formula; space group; theory; remark; ΔE_mix vs. P21/c Y4Al2O9 and P21/c Y4Sc2O9 [meV per atom]
Y16Sc3Al5O36; P1; AM05; doubtful: it includes the strain energy of another functional's geometry; 13.94